First-principles data

Formula	Symmetry	Case	Theory	Remark	Result
IrAl	Pm-3m	Bi migration by the vacancy mechanism, on Al's site, paired with a vacancy of Al	PBEsol on r²SCAN geometries	not checked against measurements	solute–vacancy binding enthalpy at 0 K (positive when the pair is bound) 0.66 eV
rutile TiO2	-	osmium on the titanium site (Os_Ti), charge +1, spin 3/2, about D2h symmetry, nucleus: Ti with 6 O at 1.89 to 2.01 Å, 3.02 Å from the atom with the most spin, mean of 2 alike	PBEsol on HSE06 geometries	not checked against measurements	CQ(⁴⁷Ti) -12.8 MHz
cubic Sc2O3	Ia-3	Ce on Sc's site, on the 8a site with 6 O neighbours at a mean 2.12 Å	hybrid DFT (HSE06)	not checked against measurements	emission FWHM at 300 K for hole capture in charge state 0 0.76 eV
one Ni interstitial in carbon-doped oxide (SiCOH) with a methyl-to-Si ratio of 1/3	-	EF = (E_VBM + E_CBM)/2	HSE06 on r²SCAN geometries	not checked against measurements; the glass is a bond-switching model; a higher charge may be more stable	most stable charge state 1 e
*CH3CH(CH3)OH → *CH3C(CH3)OH + *H on CO*-precovered Mo(110), 10.7 CO* nm⁻²	-	simulation cell of 1.12 nm² in the surface plane	rev-vdW-DF2	this method missed its lab check on clean surfaces' barriers; the barrier may be too high, as the path starts above the reactants' lowest state; the layer rearranges into a higher form than its reference, and a lower one may exist; the barrier may be too low, as DFT didn't follow the whole path	Ea from the adsorbed reactant 1.40 eV; ETS relative to the gas-phase reactant 1.16 eV
(101) face of low cristobalite (SiO2) bearing 4.9 F atoms per nm²	-	etch step (*O)3SiF + H(g) → (*O)2SiF• + *OH (H• breaking the Si-O back bond, from the O side), periodic slab with a lateral area of 1.63 nm²	HSE06-D3(BJ)//r²SCAN+rVV10	this method missed its lab check on barriers; a lower path may exist; semilocal DFT tends to lower or remove radicals' barriers	barrier height ΔE‡ above the adsorbed pre-reaction complex 1.75 eV; transition-state energy relative to the separated reactants 1.72 eV; activation energy of the reverse reaction 0.66 eV; largest energy rise from any state to a later one on the reaction profile (overall barrier) 1.75 eV
gaseous CrC22H38N4, the monomer of Cr2(C11H19N2)4 (C11H19N2 has SMILES CC(C)(C)c1cc(C(C)(C)C)[n-]n1)	-	from the P2/c polymorph, 4 formula units per primitive cell	rev-vdW-DF2	the crystal's bond lengths may be wrong, to judge by measurements	total dipole moment 0.00 D
a-InGaZnO (In:Ga:Zn = 1:3:6)	-	Zn atom (bonded to 3 O; to 4 O without the defect; 2.08 Å from the defect) at an O vacancy (charge 0; the missing O was bonded to 1 Ga and 3 Zn; nearest metals Ga at 1.6 Å, Zn at 1.6 Å, Zn at 2.1 Å, Zn at 2.4 Å and Ga at 3.4 Å)	DFT (r2SCAN)	such values missed their lab check; a learned potential made the glass	⁶⁷Zn quadrupolar coupling constant C_Q 37.6 MHz; η (EFG) 0.58
GaAs(110) slab with 2.2 HBr per nm² adsorbed on its originally bare surface	-	lateral cell area of 1.35 nm²	r²SCAN+rVV10	from a provisional projection	⟨ICOHP⟩ of H–As bonds, added H bound to 1 As -6.09 eV; avg. H-As bond order from ICOBI, added H on 1 As 0.93
baddeleyite (ZrO2)	-	defect pair of fluorine on the oxygen site and niobium on the zirconium site (F_O–Nb_Zr), charge +1, spin 1/2, on the O site with 3 Zr at a mean 2.09 Å, about C1 symmetry, nucleus: Zr with 7 O at 2.05 to 2.29 Å, 3.37 Å from the atom with the most spin	r²SCAN on HSE06 geometries	hardly checked against measurements for such a metal; the isotropic part is numerically unsure by about 3 MHz; the isotropic part lacks core polarization; in a test radical the isotropic part was over 25% off the all-electron value	isotropic ⁹¹Zr HFCC -6.80 MHz
Al–As bond oxidation in AlCl2(H2O)-AsH2 (AlAs cluster model) by aqueous H2O2	-	extra explicit H2O: 3, etchant: 1 mol/L, reaction type: multistep oxidation	ωB97M-V/SMD//B3LYP-D4	this method missed its lab check; B3LYP-D4 and ωB97M-V disagree, so the saddle may be misplaced; probably too high, as this functional overestimates saddles with a long O-O bond; the metal has fewer neighbors than in many solids, so may react far more easily than its film; the metal may hold too few waters; ωB97M-V's barriers on metals are below measured ones	effective activation Gibbs energy at 25 °C (maximum rise above the lowest preceding minimum, reactants included) 86.2 kJ/mol; common logarithm of the transition-state theory (TST) rate per bond per second in 1 molar etchant at 25 °C -2.3
Cu	Fm-3m	ordered alloy with silicon at a site fraction x = 1/16 on the copper sublattice, neutral Cu15Si cell of space group Im-3m, uniaxial tension along [110], other stress components relaxed	DFT (r2SCAN)	-	strain perpendicular to both the pulling direction and [001] at 10% axial extension 3.1 %
pristine Co(0001)	-	ordered monolayer of the alkyne C12H5F17 (R-C≡CH → RCC* + ½ H2, R = 1H,1H,2H,2H-perfluorodecyl), 1-molecule cell, 2.72 molecules/nm²	optB88-vdW on rev-vdW-DF2 geometries	not checked against measurements; noisy by about 0.05 eV	bare-substrate work function 5.23 eV
(0001) face of AlN with three quarters of its outermost aluminum atoms bound to NH2 and the remainder to NH3	-	Al atom (bonded to 3 C, and to N of the surface) of intact adsorbed AlEt3, adsorbed at an areal density of 1.00/nm²	PBEsol ΔSCF on r²SCAN+rVV10 geometries	its lab check passed, but had no case like this; the slab has an unscreened polarization field; the slab's own field lowers the top's lines by roughly 0.55 eV against the substrate's; its calibration, in a metal, may not carry over	Al 2p3/2 core ionization energy (relative to the vacuum level of the surface with no adsorbate, calibrated using one experimental peak) 76.06 eV
hexagonal GaN	-	defect pair of scandium on the gallium site and a missing gallium atom (Sc_Ga–v_Ga), charge -3, atom: N with 2 Ga at 1.84 Å and 1 Sc at 1.93 Å, 1.9 Å from the defect	DFT (r2SCAN)	-	ground-state q_Bader(N) -1.62 e; change in N Bader charge relative to the perfect crystal -0.01 e
[Zr(C3H3O4)(OH)(H2O)4]²⁺(aq) ⇌ [Zr(C3H2O4)(OH)(H2O)4]⁺(aq) + H⁺(aq)	-	ligand, in any protonation state: malonate	DLPNO-CCSD(T)/CBS//B3LYP-D4 plus ωB97M-V/SMD solvation with no outer waters and a literature proton hydration energy	the same calculation in ωB97M-V/SMD missed its lab check; the method's mean absolute error on like measurements is 4.4 log units	negative base-10 logarithm of the acid dissociation constant at 25 °C -5.0